Simulation summary

Zr2GeSiO8 (No. 82), -3% biaxial strain in the (001) plane | HSE06@PBE | calculated electronic band gap 6.48 eV
Na4Mg2SeS3 (No. 42), +3% uniaxial strain along [010] | DFT-PBEsol | unit-cell edge length a 8.761 angstrom | cell parameter along the b axis 9.137 angstrom | length of lattice vector c 12.78 angstrom | density 2.050 g/cc | ⟨d_NN⟩ 2.639 angstrom | shortest Mg nearest-neighbour distance 2.545 angstrom